Within BLYP, Zr₄InGa in No. 12 (remark: doubtful: the average over energy may be far from the value at the Fermi level itself, and can even change the other way) is found to have a density of electronic states g(E) within roughly 0.2 eV on either side of the Fermi level of 0.769 states/eV per atom. Within DFT (PBEsol), TaSn₂ in No. 180 is found to have a transverse wave speed cT in a polycrystalline solid of 2.562 km/s and an elastic-constant Debye temperature TD of 311.2 K.